r2SCAN, with independent particles predicts that GaMgPr (P-62m) has a film k at 248 nm of 2.35 and a n (film, λ = 248 nm) of 1.45.
r2SCAN, with independent particles gives Zr4CN3 (R-3m) a film k at 248 nm of 1.30 and a n (film, λ = 248 nm) of 2.80.
r2SCAN, with independent particles gives Gd2CoSn6 (Cmmm) a film k at 248 nm of 2.66 and a n (film, λ = 248 nm) of 1.59.
r2SCAN, with independent particles gives La4N3H (R-3m) a film k at 248 nm of 1.29 and a n (film, λ = 248 nm) of 2.24.
r2SCAN with the gap of HSE06, with independent particles gives Ca2FeIrO6 (P21/c) a film k at 248 nm of 1.20 and a n (film, λ = 248 nm) of 1.90.
r2SCAN, with independent particles predicts that Co2FeSc (R-3m) has a film k at 248 nm of 2.35 and a n (film, λ = 248 nm) of 1.53.
r2SCAN, with independent particles gives B2 CoTi (Pm-3m) a film k at 248 nm of 2.91 and a n (film, λ = 248 nm) of 1.64.
r2SCAN+rVV10, with independent particles gives Bi3Te2 (R-3m) a film k at 248 nm of 1.83 and a n (film, λ = 248 nm) of 0.76.
r2SCAN+U with the gap of HSE06, with independent particles predicts that Gd2TiO5 (Pnma) has a film k at 248 nm of 0.00 and a n (film, λ = 248 nm) of 2.43.
r2SCAN, with independent particles gives GaMnCa2O5 (Pnma) a film k at 248 nm of 0.65 and a n (film, λ = 248 nm) of 2.18.
r2SCAN, with independent particles gives Ir2Si (Pnma) a film k at 248 nm of 2.19 and a n (film, λ = 248 nm) of 2.53.
r2SCAN, with independent particles predicts that ZrSc3O (Cm) has a film k at 248 nm of 1.89 and a n (film, λ = 248 nm) of 1.55.
r2SCAN, with independent particles gives Bi2MgSr (I4/mmm) a film k at 248 nm of 2.64 and a n (film, λ = 248 nm) of 1.49.
r2SCAN+U with the gap of HSE06, with independent particles predicts that Mn9Cu6O20 (Cm) has a film k at 248 nm of 1.22 and a n (film, λ = 248 nm) of 2.06.
r2SCAN, with independent particles gives InNi2Pr4B6 (R-3m) a film k at 248 nm of 2.24 and a n (film, λ = 248 nm) of 1.97.
r2SCAN, with independent particles predicts that Cu4Sr3As4 (Immm) has a film k at 248 nm of 2.03 and a n (film, λ = 248 nm) of 2.09.